crystal  case  method  remark  result
the aqueous oxidation of the In-Sb bond of InCl2(H2O)-SbH2 (a cluster model of InSb) by Br2  3 further explicit waters, etchant at 1 mol/L, multistep oxidation  PBE0-D3(BJ)/SMD//B3LYP-D4  this method missed its lab check; the vibrations don't confirm a saddle; includes the metal's uptake of water; the metal may hold too few waters  Gibbs energy of the second transition state relative to the separated reactants (In-Sb breaks, 25 °C) -153.0 kJ/mol
the aqueous oxidation of the Si-C bond of Si(OH)2F-CH3 (a cluster model of a low-k organosilicate) by peracetic acid  3 further explicit waters, etchant at 1 mol/L, multistep oxidation  ωB97M-V/C-PCM//B3LYP-D4  this method missed its lab check; probably too high, as this functional overestimates saddles with a long O-O bond  Gibbs energy of the second transition state relative to the separated reactants (C-O forms, Si-C breaks and O-O breaks, 25 °C) 160.0 kJ/mol
aqueous Zr(OH)$_{3}$-OZr(OH)$_{3}$ + H$_{2}$PO$_{4}$⁻ reaction (Zr–O cleavage, ZrO$_{2}$ cluster model)  extra explicit waters: 3, etchant: 1 M, path: new group binds to the metal first  r2SCAN-D4/SMD//B3LYP-D4  this method missed its lab check; in ωB97M-V/SMD it lies below a neighboring minimum, so is no barrier from that side; includes the metal's uptake of water; the metal may hold too few waters; forms with a further bridge, which can be much lower, were left out  Gibbs energy of the second transition state relative to the separated reactants (H transfer, 25 °C) -96.2 kJ/mol
hydrolysis of SiH(CH$_{3}$)$_{2}$-OSiH$_{3}$ at the Si-O bond by H2O with H$_{3}$PO$_{4}$ as helper, in water (cluster model of a silylated oxide or low-k film)  3 additional explicit water molecules, 1 M etchant, associative mechanism  PBE0-D3(BJ)/SMD//B3LYP-D4  this method missed its lab check; in ωB97M-V/SMD it lies below a neighboring minimum, so is no barrier from that side  Gibbs energy of the second transition state relative to the separated reactants (Si-O breaks and H transfer, 25 °C) 91.7 kJ/mol
reaction of the F⁻ anion with the silicon nitride model compound SiF$_{3}$-NHSiH$_{3}$ to break the Si–N bond under aqueous conditions  2 additional explicit water molecules, 1 M etchant, associative mechanism  PBE0-D3(BJ)/SMD//B3LYP-D4  this method missed its lab check; in ωB97M-V/SMD it lies below a neighboring minimum, so is no barrier from that side  Gibbs energy of the second transition state relative to the separated reactants (Si-O forms, 25 °C) 0.1 kJ/mol
Si-Si bond oxidation of Si(OH)$_{3}$-Si(SiH$_{3}$)$_{2}$GeH$_{3}$ (SiGe cluster model) by peracetic acid in aqueous solution  with 3 extra water molecules treated explicitly, 1 mol L⁻¹ etchant, oxidation via a multistep mechanism  LC-ωPBE-D3(BJ)/SMD//B3LYP-D4  this method missed its lab check; in ωB97M-V/SMD it lies below a neighboring minimum, so is no barrier from that side  Gibbs energy of the second transition state relative to the separated reactants (H transfer, 25 °C) 52.4 kJ/mol
Si-O bond-breaking step in wet etching of a silylated oxide or low-k film by aqueous HF$_{2}$⁻ (cluster model Si(CH$_{2}$Cl)(CH$_{3}$)$_{2}$-OSiH$_{3}$)  3 additional explicit water molecules, 1 M etchant, associative mechanism  LC-ωPBE-D3(BJ)/SMD//B3LYP-D4  this method missed its lab check; in ωB97M-V/SMD it lies below a neighboring minimum, so is no barrier from that side  Gibbs energy of the second transition state relative to the separated reactants (Si-O breaks and H transfer, 25 °C) 78.6 kJ/mol
hydrolysis of Si(CH$_{2}$Cl)(CH$_{3}$)$_{2}$-OSiH$_{3}$ at the Si-O bond by H2O in water (cluster model of a silylated oxide or low-k film)  3 additional explicit water molecules, pure water, associative mechanism  r2SCAN-D4/SMD//B3LYP-D4  this method missed its lab check; in ωB97M-V/SMD it lies below a neighboring minimum, so is no barrier from that side  Gibbs energy of the second transition state relative to the separated reactants (H transfer, 25 °C) 109.5 kJ/mol
aqueous Si(GeH$_{3}$)$_{2}$(OH)-GeH$_{3}$ + NH$_{2}$O⁻ reaction (Si–Ge cleavage, SiGe cluster model)  3 additional explicit water molecules, 1 M etchant, associative mechanism  ωB97M-V/C-PCM//B3LYP-D4  this method missed its lab check; the vibrations don't confirm a saddle  Gibbs energy of the second transition state relative to the separated reactants (Si-Ge breaks, 25 °C) -20.0 kJ/mol
HF-induced splitting of GaCl$_{2}$(H$_{2}$O)-OGa(OH)$_{2}$(H$_{2}$O) (Ga$_{2}$O$_{3}$ model cluster) at its Ga–O bond with H$_{3}$O⁺ as co-reactant under aqueous conditions  pathway with the new ligand coordinating to the metal first, 3 additional explicit waters, preformed etchant complex at 1 mol/L  ωB97M-V/SMD//B3LYP-D4  this method missed its lab check; no saddle was found, so a constrained structure stands in for it; includes the metal's uptake of water; the metal may hold too few waters; forms with a further bridge, which can be much lower, were left out  Gibbs energy of the second transition state relative to the separated reactants (Ga-O breaks, 25 °C) -32.8 kJ/mol
H$_{3}$O⁺-mediated Si–N hydrolysis in the SiN_x cluster model Si(NH$_{2}$)$_{2}$(OH)-NH$_{2}$ in aqueous acid  3 additional explicit water molecules, 1 M etchant, associative mechanism  r2SCAN-D4/SMD//B3LYP-D4  this method missed its lab check; in ωB97M-V/SMD it lies below a neighboring minimum, so is no barrier from that side  Gibbs energy of the second transition state relative to the separated reactants (H transfer, 25 °C) -22.8 kJ/mol; Gibbs energy of the third transition state relative to the separated reactants (2 H transfers, 25 °C) -23.9 kJ/mol
the aqueous cleavage of the Si-N bond of SiH(OH)2-NHSiH3 (a cluster model of silicon nitride) by H2F3⁻  3 further explicit waters, etchant at 1 mol/L, associative path  ωB97M-V/SMD//B3LYP-D4  this method missed its lab check; in ωB97M-V/SMD it lies below a neighboring minimum, so is no barrier from that side  Gibbs energy of the second transition state relative to the separated reactants (Si-N breaks, 25 °C) -15.8 kJ/mol